Calculated properties

## GeInPd4Pt (P4/mmm, tetragonal)
r2SCAN meta-GGA results
unit-cell edge length a: 4.019 angstrom
cell length c: 7.028 angstrom
D_calc: 11.82 g/cc
mean nearest-neighbour distance: 2.595 angstrom
mean interatomic distance between indium and its 12 nearest neighbouring atoms: 2.852 angstrom

## Ca2PtAu (Fm-3m), neutral Au-on-Pt antisite, 32-atom cell
r2SCAN meta-GGA results
near-Fermi-level density of states (DOS, window half-width ≈ 0.4 eV): 0.462 states/eV per atom

## Al3In2P5 (R3m, rhombohedral)
PET-OMAD-S (machine-learned potential) results
mean atomic volume: 22.4 Å^3/atom

## NbO4Ru(100) slab (P-421m, tetragonal), d_slab = 9.6 Å
SG4 results
specific surface energy: 1.43 J m⁻²

## Cs2NH5 (Cm)
DFT (PBEsol) results
polycrystalline shear wave velocity: 1.147 km s⁻¹
θD from the mean sound velocity: 142.1 K

## F6IrZn (R-3, rhombohedral), neutral copper interstitial, 32-atom cell, chemical potentials of the pure elements
SOGGA results
remark: doubtful: it includes the strain energy of another functional's geometry
ΔEf: 0.76 eV

## Ge6Hf4Ru7 (Im-3m, cubic), neutral ruthenium-on-hafnium antisite, supercell size: 34 atoms
r2SCAN meta-GGA results
average outward displacement of the defect's nearest neighbors: -0.058 angstrom
largest displacement magnitude among host-lattice atoms: 0.081 angstrom

## CuInSnTe4 (I-4)
DFT (PBEsol) results
formation energy per atom: -0.17 eV atom⁻¹

## FeSbO4 (Cmmm)
r2SCAN meta-GGA results
G_VRH: 99.98 GPa
Hill-averaged Young's modulus: 257.3 GPa
maximum site-projected spin moment: 4.103 μ_B
Poisson's ratio νH in the Hill approximation: 0.287
longitudinal wave speed cL in a polycrystal: 7.462 km s⁻¹
polycrystalline shear wave velocity: 4.079 km s⁻¹

## LiNbO6W(100) slab (P-421m, tetragonal), d_slab = 7.0 Å
DFT (PBEsol) results
electron affinity (EA): 4.92 eV

## BaCuPdSb2 (P4/nmm, tetragonal), neutral copper-on-antimony antisite (5-fold site), supercell size: 30 atoms
r2SCAN meta-GGA results
average outward displacement of the defect's nearest neighbors: -0.118 angstrom
largest displacement magnitude among host-lattice atoms: 0.146 angstrom

## AgBr2Cs, (100) surface slab, ~10 Å thick, outermost Ag replaced by Au
r2SCAN meta-GGA results
calculated VBM–CBM gap: 2.82 eV